Computed values

## B2Ga2K2O7 (P321, #150)
r2SCAN results
remark: signs depend on the cell's orientation
second-harmonic coefficient (d11): -0.55 pm/V

## CdGaNO (Pca2_1, #29)
r2SCAN results
vibrational free energy (50 K): 62 meV/atom
vibrational free energy (100 K): 60 meV/atom
vibrational free energy (200 K): 48 meV/atom
vibrational free energy (298 K): 29 meV/atom
vibrational free energy (600 K): -67 meV/atom
vibrational free energy (1000 K): -249 meV/atom

## IO2F (P212121), holes
r2SCAN with spin–orbit coupling results
Seebeck coefficient at 300 K (doping 1e+18 per cm³): 644 μV/K
Seebeck coefficient at 300 K (doping 1e+19 per cm³): 447 μV/K
Seebeck coefficient at 300 K (doping 1e+20 per cm³): 257 μV/K
Seebeck coefficient at 300 K (doping 1e+21 per cm³): 99 μV/K

## CaMgIn4S8 (calcium magnesium indium sulfide) (R3m, #160)
HSE06 results
electronic permittivity: 5.78
refractive index: 2.40
birefringence: 0.062
reflectance below the gap: 0.170
electronic polarisability: 48.5 Å³ per formula unit

## Ba2O6PrSb (R-3, #148)
r2SCAN results
thermal expansion at 300 K (a): 1.9 ppm/K
thermal expansion at 300 K (b): 1.9 ppm/K
thermal expansion at 300 K (c): 21.0 ppm/K

## RbY3F10 (rubidium yttrium fluoride) (Fm-3m, #225)
r2SCAN results
remark: without LO-TO splitting
highest zone-center phonon: 491 cm⁻¹

## calcium zinc arsenate hydroxide (CaZn(AsO4)(OH)) (P2_12_12_1, #19)
r2SCAN results
remark: signs depend on the cell's orientation
electrons' part of the Pockels coefficient (r41): 0.13 pm/V
electrons' part of the Pockels coefficient (r52): 0.13 pm/V
electrons' part of the Pockels coefficient (r63): 0.13 pm/V

## FHfO4V (C2/m, #12), mobile electrons
HSE06 with spin–orbit coupling results
Seebeck coefficient at 900 K (doping 1e+18 per cm³): -708 μV/K
Seebeck coefficient at 900 K (doping 1e+19 per cm³): -510 μV/K
Seebeck coefficient at 900 K (doping 1e+20 per cm³): -314 μV/K
Seebeck coefficient at 900 K (doping 1e+21 per cm³): -136 μV/K